First-principles data

## Ti2Sn2SSe7 (P3m1), neutral Sn vacancy (site 1 of 2), 36-atom cell, from the pure elements
HSE06+D3(BJ) results
remark: doubtful: it includes the strain energy of another functional's geometry
formation enthalpy: 5.73 eV

## intermetallic TiTaCo2Al4 (P4mm), Zr_Ta defect, 1 in 4
vdW-DF3-opt1 results
DOS within ~0.4 eV of EF: 0.745 states/eV per atom